First-principles data

r2SCAN+U gives LiBa4NiW2O12 [C2/m] an energy of formation of -2.6 eV per atom.
r2SCAN+rVV10 gives the (1 0 0) surface of orthorhombic PrLuO3 [Pnma] (against: Si) (remark: 4f levels left out) a semilocal ionisation energy of 5.75 eV and a semilocal electron affinity of 0.78 eV.
DFT (r2SCAN) gives TlAgMgCdSe4 [I-4] a density of 5.60 g/cm³, an energy above competing phases of 16 meV/atom and a cohesive energy of 2.90 eV/atom.
DFT (r2SCAN) gives the (103) surface of LaNi2SbP [P4/nmm] (no spin) a surface energy of 1.1 J/m².
r2SCAN+rVV10 predicts that hexagonal K2Pt3Sb3 [P6_3/mcm] has an energy of formation of -0.2 eV per atom.
spin-polarised G₀W₀@HSE06 (with PBEsol+U's spin-orbit coupling added) predicts that monoclinic La2NiGaO6 [P2_1/c] (start: HSE06) has a band gap by G0W0 from HSE06 with spin-orbit coupling of 1.92 eV, a splitting of the conduction edge between the spins by G0W0 from HSE06 with spin-orbit coupling of 0.18 eV and a margin from the conduction edge up to the lowest empty d level by G0W0 from HSE06 with spin-orbit coupling of 0.00 eV.
DFT (r2SCAN) gives trigonal SrB2O3F2 [P31m] a shear modulus of 70 GPa and a Young's modulus of 169 GPa.
In experiments on Al2O3 (phase not stated), the density is 3.99 g/cm³ (theoretical density) and the cohesive energy is 3076 kJ/mol (298.15 K, enthalpy of atomisation at 298 K). DFT (r2SCAN) predicts that rhombohedral Al2O3 [R-3] has a density of 3.86 g/cm³, an energy above competing phases of 86 meV/atom and a cohesive energy of 6.36 eV/atom.
DFT (r2SCAN) gives Mg2TiIr2 [I4/mmm] a density of 10.03 g/cm³, an energy above competing phases of -16 meV/atom, a cohesive energy of 5.18 eV/atom and a states at Fermi level of 0.07 per eV per atom.
DFT (r2SCAN) gives tetragonal FePd8 [I4/mmm] a mean surface energy of the equilibrium shape of 1.65 J/m², a share of the equilibrium shape on its main form of face of 56 %, a flatness of the equilibrium shape of 1, an elongation of the equilibrium shape of 1.04, a sphericity of the equilibrium shape of 0.94 and a formation energy of a 5 nm particle of 0.089 eV per atom.
r2SCAN+rVV10 gives PtGeTe [P213] an energy of formation of -0.5 eV per atom.
vdW-DF3-opt2 gives Pb5Sn5Se9S [Cm] a net moment of 0.0 μB per atom.